DFT results

[DD-r²SCANH] Na₂In₂SiS₆ (#9): calculated maximum gap around the Fermi energy = 4.435 eV, calculated E_gap (HOMO-LUMO) = 4.435 eV [measured: band gap = 3.27 eV (monoclinic)]
[DD-r²SCANH] tetragonal BaTiO3 (P4mm), S substituting for O (next to 1 Ti), 8.33% S: calculated maximum gap around the Fermi energy = 3.303 eV, calculated E_gap (HOMO-LUMO) = 3.303 eV [measured: undoped BaTiO3 (P4mm): band gap = 3.1 eV (bulk)]
[TASK] NaInP (#12), Pb_P, 1 out of 12: calculated maximum gap around the Fermi energy = 0.950 eV, calculated E_gap (HOMO-LUMO) = 0.000 eV
[DD-PBE0] Ba4Ta2O9 (P63/m): calculated maximum gap around the Fermi energy = 6.566 eV, calculated E_gap (HOMO-LUMO) = 6.566 eV